According to RPBE on r²SCAN geometries, an additional magnesium atom in the amorphous Ta39Al14N47 matrix (seeded in the largest open-volume sites and relaxed, site-averaged) (remark: not checked against measurements; a learned potential made the glass) has an E_sol vs. bulk Mg of 0.92 eV.
According to r²SCAN on HSE06 geometries, a ruthenium atom occupying an aluminum lattice site (Ru_Al) in α-aluminium oxide (charge -2, spin 1/2, about C1 symmetry, nucleus: O with 4 Al at 1.79 to 2.09 Å, 4.31 Å from the atom with the most spin) (remark: this charge is never the stable one; in a test radical the isotropic part was over 25% off the all-electron value) has a ¹⁷O isotropic hyperfine coupling constant of -6.79 MHz and an electron–nuclear dipolar coupling constant T for ¹⁷O (A∥ = A_iso + 2T) of -0.46 MHz.
At the r2SCAN meta-GGA level, an In atom (with a share of the trapped electrons; neighbours O at 2.08, 2.08 and 2.31 Å; nearest metal In at 2.66 Å; 3.72 Å from the defect) at interstitial H (charge -1; as a hydroxyl; nearest metals In at 2.5 Å, In at 2.5 Å, In at 2.8 Å, In at 3.0 Å and In at 3.3 Å) in amorphous In-Ga mixed oxide with a molar In-to-Ga ratio of 3:1 (remark: not checked against measurements; a learned potential made the glass; it may ionize in a larger cell; metals trap two of the electrons, and in HSE06 such forms are almost never as stable as charge +1; includes a lasting rearrangement of the glass; without the cell's charged background, about 0.2 eV higher per unit of positive charge; with the core hole its sign may differ) shows an initial-state chemical shift of the In 1s binding energy from its mean in the defect-free film of 0.30 eV and an initial-state contribution to the In 1s binding energy shift, referenced to the same atom with no defect present of 0.08 eV.
According to r2SCAN meta-GGA, an extra Ag atom in organosilicate glass (SiCOH) with one methyl group to three Si (charge 0 e, most stable site in each amorphous cell, cell-averaged) (remark: not checked against measurements; the glass is a bond-switching model) has an E_sol vs. bulk Ag of 2.62 eV and a solution energy referenced to the isolated Ag atom of -0.25 eV.
At the PBEsol on HSE06 geometries level, a sulfur atom occupying a phosphorus lattice site neighboring a missing gallium atom (S_P–V_Ga) in gallium(III) phosphide (GaP) (charge -1, spin 1/2, about Cs symmetry, nucleus: Ga with 4 P at 2.37 to 2.41 Å, 2.37 Å from the atom with the most spin, mean of 2 alike) (remark: the isotropic part lacks core polarization) shows a gallium-69 contact hyperfine constant of 31.4 MHz and a Ga-69 dipolar hyperfine constant A_dip (A∥ = A_iso + 2A_dip) of 7.25 MHz.
At the r²SCAN+rVV10 level, the band of the Sn-H stretch of SnH3 bonded to Si (one mode per cell) at the reacting site after the step SnH4(g) → SnH3* + H* (at two bonded surface atoms (bare Si and bare Si)) on otherwise H-covered Si(110) (1.3 nm² cell) (remark: not checked against measurements; the product may have lower forms) shows an I_IR per cell (E ⊥ surface) of 0.8 km/mol.
At the HSE06 on r²SCAN geometries level, an O atom (bonded to 2 In and 2 Ga; 3.47 Å from the defect) at interstitial H (charge +1; as a hydroxyl; nearest metals Ga at 2.5 Å, Ga at 2.6 Å, Ga at 2.8 Å, Ga at 2.9 Å and In at 3.1 Å) in amorphous In-Ga mixed oxide with a molar In-to-Ga ratio of 1:2 (remark: such values missed their lab check; a learned potential made the glass; includes a lasting rearrangement of the glass) shows a ¹⁷O NMR quadrupolar coupling parameter C_Q of 3.14 MHz.
At the r²SCAN+rVV10 level, iPrOH adsorbed on bare wurtzite ZnO(10-10) (coverage 0.75 per nm², intact) shows a net Bader charge of the adsorbate of 0.04 e and an E_vac(after adsorption) − E_vac(before adsorption) of -0.58 eV.
At the r2SCAN meta-GGA level, Cd on Ga's site next to interstitial Be in wurtzite GaN in P63mc (charge +1) shows an average Bader charge of 2 N atoms 3.4 Å from the defect center of -1.58 e, an average Bader charge of 3 Ga atoms 3.9 Å from the defect center of 1.58 e, a Bader charge on a single N atom at 4.6 Å from the defect centre of -1.61 e and a Bader charge on a single Ga atom at 4.8 Å from the defect centre of 1.62 e.
According to r2SCAN meta-GGA, a Zn atom (bonded to 4 O; 2.64 Å from the defect) at an O vacancy holding one H (charge -1; as H on metal; the missing O was bonded to 4 Zn; nearest metals Zn at 1.7 Å, Zn at 1.8 Å, Zn at 1.9 Å, Zn at 2.1 Å and Zn at 3.2 Å) in amorphous In-Zn mixed oxide with a molar In-to-Zn ratio of 1:5 (remark: such values missed their lab check; a learned potential made the glass; it may ionize in a larger cell; metals trap two of the electrons, and in HSE06 such forms are almost never as stable as charge +1) has a ⁶⁷Zn quadrupole coupling constant (C_Q) of 16.9 MHz and an asymmetry parameter of the nuclear quadrupole interaction of 0.66.
According to HSE06 hybrid DFT, Re on Ga's site in GaAl3P4 in P-43m (an ordered alloy) (remark: spin-orbit coupling matters here, and is left out; less sure for a partly filled d or f shell; a charge may not be stable) has a (1+/2+) charge transition level above the VBM of 0.25 eV and a (1+/2+) charge transition level below the CBM of 2.05 eV.
According to HSE06 hybrid DFT, As on In's site in InAlP2 in P-4m2 (remark: a charge may not be stable) has a (1-/0) charge transition level above the VBM of 2.12 eV, a (1-/0) charge transition level below the CBM of 0.15 eV, a (2-/1-) charge transition level above the VBM of 2.13 eV and a (2-/1-) charge transition level below the CBM of 0.13 eV.